First-principles data

Task: estimate the HSE06 on r²SCAN geometries result for a Zn atom (bonded to 4 O; to 5 O without the defect; 2.59 Å from the defect) at an O vacancy holding one H (charge +1; as H on metal; the missing O was bonded to 1 In, 2 Ga and 1 Zn; nearest metals Ga at 1.8 Å, In at 2.0 Å, Ga at 2.5 Å, Zn at 2.6 Å and Ga at 3.7 Å) in amorphous In-Ga-Zn oxide (In:Ga:Zn = 1:2:1) (remark: such values missed their lab check; a learned potential made the glass; the sign means little, as η is near 1).
Answer: quadrupole coupling C_Q of ⁶⁷Zn 14.2 MHz

Q: What does r²SCAN+rVV10 give for the etch step (*N)2(*NH)GeF + HCl(g) → (*N)2GeClF···*NH2 (HCl adding across the Ge-N back bond (to *NH); Ge in place of the reacting Si atom) on NH2/NH-terminated β-Si3N4(0001) (6.0 NH2/nm², 6.0 NH/nm²) (supercell cross-section 1.50 nm²) (remark: not checked against measurements; a proton is already shared or passed in the adsorbed state)?
A: The adsorption energy before reaction (negative if bound) is -1.03 eV.

Q: What does ωB97M-V//ωB97X-D3(BJ) give for the gas-phase dissociation SiCl(NHMe) → Si(NHMe) + Cl (remark: not checked against measurements)?
A: The bond dissociation energy at 0 K is 4.62 eV.

Q: What does r²SCAN give for an O atom (bonded to 3 In and 1 Zn; 3.73 Å from the defect) at an O vacancy holding one H (charge -1; as H on metal; the missing O was bonded to 2 In and 1 Ga; nearest metals In at 1.9 Å, Ga at 2.1 Å, In at 2.3 Å, Zn at 2.7 Å and Zn at 3.2 Å) in amorphous oxide with a metal composition of In:Ga:Zn = 2:1:1 (remark: such values missed their lab check; a learned potential made the glass; it may ionize in a larger cell; metals trap two of the electrons, and in HSE06 such forms are almost never as stable as charge +1)?
A: The quadrupole coupling C_Q of ¹⁷O is -2.28 MHz and the field-gradient asymmetry η is 0.74.

Task: estimate the r²SCAN-D4/SMD//B3LYP-D4 result for In–O bond cleavage in InF2(H2O)-OIn(OH)2(H2O) (a cluster model of In2O3) by HF together with H3O⁺ in aqueous solution (pathway via initial coordination of the entering group to the metal, an alternative to the lowest one located, 3 additional explicit waters, preassembled etchant at 1 mol/L) (remark: this method missed its lab check; the metal has fewer neighbors than in many solids, so may react far more easily than its film; the metal may hold too few waters; ωB97M-V's barriers on metals are below measured ones; forms with a further bridge, which can be much lower, were left out).
Answer: Gibbs energy barrier at 25 °C (largest rise from the reactants or any minimum reached first) 61.7 kJ/mol

Q: What does rev-vdW-DF2//r²SCAN+rVV10 give for the reaction PhSH → SPh* + H* (by S-H scission; PhSH = benzenethiol) on amorphous HfO2 with 6.7 OH per nm² (1.19 nm² cell) (remark: not checked against measurements; one patch of a glass that a learned potential made)?
A: The reaction energy (from the separated reactants to the adsorbed products) is -0.81 eV.

Q: What does RPBE at r²SCAN's lattice give for a substitutional N atom next to a substitutional Sn atom (N_{Si}–Sn_{Si}) in Si (q = +1, C3v) (remark: may depend on the cell's size and k-points)?
A: The mean distance from N to 3 Si neighbours (for the defect's N) is 1.962 Å.

Q: What does r²SCAN+rVV10 give for an N atom (bonded to 2 C and Si) of intact adsorbed SiH(NMe2)3 on bare, unpassivated amorphous InGaZnO4 (adsorbed at a surface density of 0.86 × 10¹⁴ per cm²) (remark: one small patch, and a learned potential made the glass; at best metastable, as a reacted form is lower; a bond of the surface opens)?
A: The bond length N-C is 1.45 Å, the bond length N-Si is 1.73 Å and the height above the adsorbate-free surface's top heavy atom is 2.0 Å.

Task: estimate the HSE06-D3(BJ)//r²SCAN+rVV10 result for the etch step (*O)3GeF + HF(g) + H2O(g) → (*O)2GeF2 + *OH + H2O(g) (HF breaking the Ge-O back bond, with H2O as the proton's relay; Ge in place of the reacting Si atom) on (101) surface of α-cristobalite SiO2 with a single-silanol density of 4.9 nm⁻² (supercell cross-section 1.63 nm²) (remark: r2SCAN+rVV10 missed its lab check on barriers; a barrierless path may exist; a higher saddle may lie on the way; a lower path may exist; the saddle covers only a later part of the step; the saddle covers only part of the step).
Answer: reverse barrier (from the adsorbed products) 0.16 eV

Q: What does PBEsol ΔSCF on r²SCAN+rVV10 geometries give for a surface Al atom (bonded to 5 O; 1.4 Å below the adsorbate-free surface's top heavy atom) beside intact adsorbed MoOCl4 on hydroxylated α-Al2O3(0001) surface with 15.3 bridging OH groups per nm² (adsorbed at a surface density of 0.73 × 10¹⁴ per cm²) (remark: its lab check passed, but had no case like this; its calibration, in a metal, may not carry over; a bond of the surface opens)?
A: The core-level Al 2p3/2 binding energy (from the vacuum level of the adsorbate-free surface, calibrated to one measured line) is 77.71 eV.

Q: What does HSE06//r²SCAN+rVV10 give for the removal of one surface atom as GeCl(g) on chlorine-terminated (100) surface of Si0.5Ge0.5 in the 2×1 reconstruction, each dimer atom singly capped, following adsorption of 19.6 oxygen atoms per square nanometer (1.23 nm^2 surface supercell) (remark: not checked against measurements; a rebuilt layer, which a real surface needn't reach; an upper bound; its electronic state is in doubt; one random arrangement of the alloy)?
A: The removal energy (at the easiest site found, with any ligands taken from the surface) is 5.21 eV.

Task: estimate the HSE result for N occupying the oxygen site in amorphous 1:3:2 In-Ga-Zn oxide (averaged over 3 sites with the defect anion coordinated by 2 In and 1 Ga, EF at the CBM, referenced to ½N2 and ½O2) (remark: a learned potential made the glass; not checked against measurements, and a related check on crystals missed; a single hole may be bound too weakly).
Answer: formation energy (charge 0) 4.66 eV

Task: estimate the ωB97M-V/C-PCM//B3LYP-D4 with no outer waters result for the ligand substitution reaction [Ga(H2O)6]³⁺ + C6H5N3 → [Ga(C6H5N3)(H2O)5]³⁺ + H2O in water (ligand, in any protonation state: benzotriazole) (remark: the same calculation in ωB97M-V/SMD missed its lab check).
Answer: log10 of the binding constant at 25 °C 2.6

Q: What does GGA-PBEsol give for K replacing In (K_{In}) in bixbyite In2O3 (indium site of S6 point symmetry, defect with charge -2 e) (remark: rough, as an atom is too loosely held to be harmonic)?
A: The stretching force constant between K and O (the 6 nearest O) is 2.5 eV/Å².

Task: estimate the B2GP-PLYP-D3(BJ)//ωB97X-D3(BJ) result for the process e⁻ + Sc(SH)3 → Sc(SH)2⁻ + SH (DEA, gas phase) (remark: not checked against measurements).
Answer: thermochemical threshold energy at 0 K 2.56 eV

Q: What does ωB97M-V//ωB97X-D3(BJ) give for the gas-phase dissociative ionization e⁻ + SeH(OiPr) → Se(OiPr) + H⁺ + 2 e⁻ (remark: not checked against measurements)?
A: The thermochemical threshold energy at 0 K is 16.34 eV.

Q: What does r²SCAN+rVV10 give for the etch step (*NH)2(*O)SiF + HF(g) + H2O(g) → (*NH)2SiF2 + *OH + H2O(g) (HF breaking the Si-O back bond, with H2O as the proton's relay) on a-Si2N2O (1.7 NH2 nm⁻², 3.4 OH nm⁻², 3.4 NH nm⁻²) (Si site with initial bond lengths Si–F 1.59 Å, Si–O 1.64 Å, Si–N 1.69 and 1.71 Å, 1.64 Å bond cleaved, 1.18 nm² cell) (remark: not checked against measurements; its edge-sharing tetrahedra may be unusually reactive; one patch of a glass that a learned potential made; one site of one small amorphous model; the surface is metastable, as it has a lower form)?
A: The reaction energy (from the separated reactants to the separated products) is -0.83 eV, the reaction energy (from the separated reactants to the adsorbed products, before desorption) is -1.44 eV and the desorption energy of the gaseous product is 0.60 eV.

Task: estimate the CCSD(T)//ωB97X-D3(BJ) result for the gas-phase dissociative electron attachment e⁻ + InHEt → InEt⁻ + H (remark: not checked against measurements).
Answer: thermochemical threshold energy at 0 K 1.17 eV

Q: What does PBEsol (partly with r²SCAN force constants) + T-matrix and Boltzmann transport give for Ca on C's site in C (Fd-3m) (charge -2, no free-carrier scattering, 1e20 defects/cm³) (remark: the same calculation in r2SCAN missed its lab check on dopants that give free carriers; from a small supercell, whose images affect the defect strongly)?
A: The mean phonon-defect scattering rate (4 THz) is 1500 ns⁻¹, the mean phonon-defect scattering rate (6 THz) is 23 ns⁻¹, the mean phonon-defect scattering rate (8 THz) is 27 ns⁻¹, the mean phonon-defect scattering rate (12 THz) is 77 ns⁻¹, the mean phonon-defect scattering rate (16 THz) is 170 ns⁻¹ and the mean phonon-defect scattering rate (24 THz) is 130 ns⁻¹.

Task: estimate the RPBE//r²SCAN+rVV10 result for the reaction F(g) → F(surface) on F adsorbed on clean Al(111), coverage 7.3 nm⁻² (0.83 nm^2 surface supercell) (remark: r2SCAN+rVV10 missed its lab check; a rebuilt layer, which a real surface needn't reach).
Answer: mean reaction energy (from zero up to this coverage) -5.06 eV

Q: What does ωB97M-V//PBE0-D3(BJ) give for the gas-phase reaction CH3C(O)NCH2 → CH3CO + CH2N (remark: not checked against measurements)?
A: The reaction enthalpy at 298 K is 307.7 kJ/mol.

Q: What does binary-encounter-Bethe (BEB) theory on Hartree-Fock orbitals with an ωB97M-V threshold give for gaseous Si(NEtMe)(OMe)3 (name: (ethylmethylamino)trimethoxysilane) (remark: not checked against measurements)?
A: The total electron-impact ionization cross section at 10 eV is 0.279 Å², the total electron-impact ionization cross section at 12 eV is 0.607 Å², the total electron-impact ionization cross section at 15 eV is 2.17 Å², the total electron-impact ionization cross section at 20 eV is 6.89 Å², the total electron-impact ionization cross section at 30 eV is 15.1 Å² and the total electron-impact ionization cross section at 50 eV is 22.6 Å².

Q: What does scalar-relativistic r²SCAN give for the Rb + Cd system (two neutral atoms in free space) (classical trajectories on the repulsive branch of the lowest potential curve found, Cd impinging on stationary Rb, laboratory impact energy) (remark: not checked against measurements)?
A: The nuclear stopping cross section (at 232 eV) is 570 eV Å², the nuclear stopping cross section (at 695 eV) is 1070 eV Å², the nuclear stopping cross section (at 2315 eV) is 2010 eV Å² and the nuclear stopping cross section (at 6946 eV) is 3150 eV Å².

Q: What does LDA give for the perovskite compound SmAlO3 (SG Pnma, σij = 0, pseudocubic a ≤ b ≤ c) (remark: not checked against measurements)?
A: The mean bond angle at the anions that join octahedra is 158.5 degrees and the largest deviation of a cell angle from 90° is 0.1 degrees.